Task: estimate the r2SCAN result for wurtzite-kesterite Ag₂ZnSiS₄.
Answer: formation energy -0.61 eV atom⁻¹

Task: estimate the r2SCAN result for monoclinic RhGaGe in P2₁/m, #11.
Answer: formation energy -0.34 eV atom⁻¹

Q: What does r²SCAN+rVV10 give for orthorhombic ordered HgTe₀.₈S₀.₂ in Imm2, #44?
A: The formation energy is -0.16 eV atom⁻¹.

Task: estimate the optB86b-vdW result for Zr3Te2 in I4/mmm.
Answer: formation energy -0.74 eV atom⁻¹

Task: estimate the r²SCAN+rVV10 result for monoclinic Ag₂ZnGeSe₂S₂ in C2, #5.
Answer: formation energy -0.39 eV atom⁻¹

Q: What does r2SCAN give for V6ReGa in Pm-3?
A: The formation energy is -0.25 eV atom⁻¹.

Q: What does r²SCANh give for BiSb3Se6 in P21/m?
A: The formation energy is -0.29 eV atom⁻¹.

In experiments on La6WO12 (phase not stated), the formation enthalpy is -6412 kJ/mol.
Q: What does PBEsol give for La6WO12 in R-3?
A: The formation energy is -3.30 eV atom⁻¹.

Q: What does r2SCAN give for Ti3Nb3Sn2 in R32?
A: The formation energy is -0.28 eV atom⁻¹.

In the lab, Cu3Al (phase not stated) shows a formation enthalpy of -16.8 kcal/mol (298 K).
Q: What does revTPSS give for L12 Cu3Al in Pm-3m?
A: The formation energy is -0.18 eV atom⁻¹.

Experiment gives CuInTe2 (I-42d) a formation enthalpy of -107.1 kJ/mol.
Q: What does HSEsol give for tetragonal copper indium ditelluride in I4̄2d, #122?
A: The formation energy is -0.40 eV atom⁻¹.

Task: estimate the r²SCAN+D4 result for trigonal AgScP₂Se₆ in P3̄1c, #163.
Answer: formation energy -0.64 eV atom⁻¹